Computed values

| Crystal | System | Theory | Remark | μ⊥(TS) − μ⊥(initial surface) per cell, positive toward the vacuum [e Å] | Hirshfeld (stockholder) charge of the reacting germanium atom in the activated complex [e] | Hirshfeld (stockholder) charge of the reacting silicon atom in the activated complex [e] | Change in outward dipole moment per cell from the initial surface to the adsorbed products [e Å] |
|---|---|---|---|---|---|---|---|
| (2×1)-reconstructed Si0.5Ge0.5(100) surface with each dimer atom terminated by one hydrogen atom | etch step H2O2(g) → H2O (near the surface, with no covalent bond to it) + O (on a further Si and a further Si), with the surface's Si-Si parted (the first reaction of H2O2 near the Si-Ge back bond of (*Ge)2(*GeH)SiH), near the site: one Ge that starts bonded to Si at 2.39, Si at 2.40, Si at 2.44 and Ge at 2.45 Å, 1.22 nm² cell | r2SCAN+rVV10 | one random arrangement of the alloy | 0.03 | 0.00 | 0.09 | -0.07 |